Crystal; Symmetry; Functional; Net magnetic moment [μB per atom]
Fe8 Sc3 Zn1; R3m, #160; r²SCAN; 1.34
Bi1 Cr1 In2 O6; R3, #146; r2SCAN+U; 0.00